Crystal  Space group  Case  Functional  Remark  Result
amorphous indium-gallium oxide (3:1 In:Ga)  -  Ga atom (bonded to 6 O at 1.93 to 2.16 Å), defect-free, melt-quenched sample 8  r2SCAN with semicore states  such values missed their lab check; a learned potential made the glass  quadrupole coupling C_Q of ⁷¹Ga 21.2 MHz
amorphous SiO2 surface model (OH coverage = 4.1 nm⁻²)  -  band of the symmetric C-H stretch of CH2 bonded to C and N (2 modes per cell) at the reacting site before the step O-H* + (O)2Hf(NEtMe)2* → (O)3Hf(NEtMe)* + HNEtMe (earlier: Hf(NEtMe)4 binds at O-H and loses NEtMe as HNEtMe, then the grafted group loses NEtMe as HNEtMe to another O-H), cell area 1.5 nm²  rev-vdW-DF2  such values missed their lab check in r2SCAN+rVV10; one small patch, and a learned potential made the glass  harmonic wavenumber (intensity-weighted mean) 2873 cm-1
bare m-ZrO2(001) surface  -  ordered monolayer of the thiol C18H38S (R-SH → RS* + H*, R = octadecyl, H* on a surface anion), 3.73 molecules per square nanometre, with 1 in the computational cell  rev-vdW-DF2  not checked against measurements; the surface may rebuild to a lower form  reaction energy per molecule (from the uncoated surface and the gas, negative if favourable) -2.92 eV; reaction energy per area (from the uncoated surface and the gas, negative if favourable) -10.9 eV/nm²
gas-phase protolysis TiCpCl3 + HBr → TiCpBrCl2 + HCl  -  -  ωB97M-V//ωB97X-D3(BJ)  this method missed its lab check on activation energies  activation enthalpy at 298 K (from separated reactants, singlet path) 57.0 kJ/mol
A-lanthanum oxide  -  Co on the La site, overall spin moment 6 μB when the defect charge is +2, 5 μB when it is +1  DD-r2SCAN + one-dimensional multiphonon theory with HSE06 coupling  the same atoms are lower as another defect; the spin is unsure; the host also self-traps holes; from an extrapolated curve; such values missed their lab check badly, and real capture can be far faster  direct multiphonon capture cross-section at 300 K (hole capture at charge +1) 1.1e-16 cm²
monoclinic hafnium oxide  P2_1/c  Sc on the Hf site adjacent to Lu on the Hf site, minimum-energy configuration at every charge state  DD-r2SCAN  the pair may not be bound; not checked against measurements  lowest principal value of the elastic dipole (positive if it expands the crystal) (charge -2, Fermi level at the valence band top) 5.7 eV; middle principal value of the elastic dipole (positive if it expands the crystal) (charge -2, Fermi level at the valence band top) 6.2 eV; highest principal value of the elastic dipole (positive if it expands the crystal) (charge -2, Fermi level at the valence band top) 15.4 eV
CO-precovered (3.6 nm⁻²), Si-terminated CoSi2(111) with adsorbed SiH2I2  -  surface cell area 1.12 nm²  r2SCAN+rVV10//rev-vdW-DF2  the same calculation in rev-vdW-DF2 missed its lab check on clean surfaces  adsorption energy (negative if bound) -0.56 eV; change in adsorption energy from the clean surface (positive if weaker) -0.03 eV
F in place of one Ni atom 5.2 Å below the ferromagnetic Ni(100) surface  -  -  BEEF-vdW on rescaled rev-vdW-DF2 geometries  the same calculation in rev-vdW-DF2 missed its lab check on pure metals  substitution energy (F taken from gaseous HF minus ½ H2, Ni returned to ferromagnetic solid Ni) 2.87 eV
Ge(100)-(2×1) with the dangling bond of each dimer atom saturated by H  -  gain peak (mostly the antisymmetric N-C stretch of CH3 bonded to N) in the infrared difference spectrum (after less before, reacting groups only, field normal to the surface, 20 cm-1 line width) of the step Ge-H* + Hf(NMe2)4 → Ge-Hf(NMe2)3* + HNMe2, cell area 1.3 nm²  r2SCAN+rVV10  not checked against measurements; the product may have lower forms  infrared intensity gained (per cell, as that of one line of the same height) 18 km/mol
clean (111) surface of Cu  -  reaction SiH3(NiPr2) → SiH3* + NiPr2* (dissociative adsorption), 0.88 nm² surface cell  r2SCAN+rVV10  this method missed its lab check on barriers  activation barrier (from the adsorbed state) 1.25 eV; transition-state energy (relative to the separated reactants) 0.04 eV; reverse barrier 0.74 eV; overall barrier (largest rise from any state to a later one) 1.25 eV
zinc-blende GaSb  F-43m  Si on Sb's site next to a vacancy of Sb, charge +2, atom: Ga with 1 Si at 2.39 Å and 2 Sb at 2.64 Å, 2.4 Å from the defect  r2SCAN ΔSCF  such values missed their lab check, which had only other elements; one k-point can split like atoms by about 0.3 eV  initial-state part of the Ga 2p shift (relative to the perfect crystal) 0.59 eV
aluminum nitride  -  Ti on the Al site adjacent to Si on the Al site, charge -1, spin 3/2, about C1 symmetry, nucleus: Al with 4 N at 1.84 to 1.95 Å, 2.9 Å from the atom with the most spin  HSE  the isotropic part lacks core polarization  principal ²⁷Al hyperfine value (smallest in size) -1.08 MHz; principal ²⁷Al hyperfine value (middle in size) -1.78 MHz; principal ²⁷Al hyperfine value (largest in size) 6.04 MHz